DFT results

GeO8SnTi2 in #47
functional: HSE06
calculated direct band gap: 3.055 eV